- Ru(0001) with adsorbed RuCl: rev-vdW-DF2 shortest bond between an Ru atom of the adsorbate and an Ru atom of the surface 2.39 angstrom, Ru–Cl bond length in the adsorbate 2.22 angstrom